First-principles data

Within GGA-PBEsol, a (101) slab of V3Mo2Rh [P4/mmm, #123] (film thickness 8.6 Å) is found to have an electronic density of states near the Fermi level (within about 0.2 eV) of 1.028 states/eV per atom.
An Au-for-W substitution in 2H-WTe2 (substituted fraction x = 1/8) was studied in rVV10 (remark: doubtful: the moment doesn't fit the electron count, so bands are partly filled on this k-mesh), where its total magnetization of the cell equals 0.777 μB and its max. atomic spin moment m_s equals 0.452 μB.
A neutral Pd-on-Te antisite defect (site 2 of 8) in HfPtPd2Te8 [P3m1, #156] (cell size N_atoms = 36) was studied in GGA-PBEsol, where its electronic density of states near the Fermi level (within about 0.4 eV) equals 0.402 states/eV per atom.
A Hg-for-Al substitution in BeAl2SiN4 [I-42m, #121] (substituted fraction x = 1/16) was studied in r2SCAN meta-GGA, where its lattice parameter a equals 4.234 Å, its c equals 8.528 Å, its mean dopant–neighbour distance over the 4 closest atoms equals 2.150 Å and its ΔV/V (per-atom volumes) equals 1.649 %.
ZrAg4 [Immm] was studied in HSE06 hybrid DFT, where its calculated E_gap equals 0.00 eV.
A slab model of the (010) surface of Cr2O3 (approximately 8 Å thick, with Mn on the outermost Cr sites) was studied in GGA-PBEsol, where its magnetic moment per atom equals 1.40 Bohr magnetons per atom.
Within SOGGA, a Cd-for-In substitution (site 4 of 5) in Ag9In5 [P3m1, #156] (x_Cd = 6.67%) is found to have an electronic density of states near the Fermi level (within about 0.4 eV) of 0.331 states/eV per atom.
Within HSE06 hybrid DFT, the (110) surface of TaWMo2 [P4/mmm] (4.5 Å film) (remark: doubtful: it includes the strain energy of another functional's geometry) is found to have a surface energy γ of 3.29 J m-2.
ScZrP2 [R-3m, #166] was studied in GGA-PBEsol, where its Debye temperature from elastic constants equals 513.5 K.
A (110) slab of Ti2NbZn3 [P4/mmm, #123] (film thickness 4.0 Å) was studied in DFT-LDA, where its electronic density of states near the Fermi level (within about 0.2 eV) equals 1.754 states/eV per atom.
Within DFT-LDA, an Ag-for-Cu substitution in Rh3Cu [I4/mmm, #139] (x_Ag = 25%) is found to have an electronic density of states near the Fermi level (within about 0.4 eV) of 1.521 states/eV per atom.
A (100) slab of BaMg2AgGa [I4mm, #107] (film thickness 7.0 Å) was studied in GGA-PBEsol, where its ⟨d_NN⟩ equals 2.832 Å, its slab thickness between the outermost nuclei equals 4.546 Å and its minimum nearest-neighbour distance equals 2.557 Å.
A neutral Y vacancy in YNiCu [Pmma, #51] (cell size N_atoms = 24) was studied in SG4, where its electronic density of states near the Fermi level (within about 0.4 eV) equals 0.688 states/eV per atom.
Within PBEsol+SOC, a slab model of the (001) surface of HfNb6Mo2 (roughly 9 angstroms thick, using the ordered phase's crystallographic axes, outermost niobium atoms replaced by titanium) is found to have an E_vac − E_F of 3.48 eV.
Within r2SCAN meta-GGA, Hf6NbC7 [R-3m] is found to have an electronic density of states near the Fermi level (within about 0.4 eV) of 0.178 states/eV per atom.
A neutral Y vacancy in Y6ZrO12 [R-3] (38-atom cell) was studied in HSE06 hybrid DFT, where its electronic density of states near the Fermi level (within about 0.4 eV) equals 0.494 states/eV per atom.